Calculated properties

Crystal, Symmetry, System, Functional, Result
half-Heusler HfRuSb, -, -, r²SCAN, computed band gap 0.0 eV
monoclinic Ag3Al5, Cm, -, r2SCAN+rVV10, shear modulus 45 GPa; Young's modulus 119 GPa
spinel CdIn2Se4, Fd-3m, (1 0 0) slab, r2SCAN+rVV10, surface energy 0.5 J/m2
monoclinic Ga4SnO8, C2/m, -, "the study of doping limits (r2SCAN, against HSE06's band edges)", n-type doping limit below the conduction-band bottom 0.21 eV; p-type doping limit above the valence-band top 2.16 eV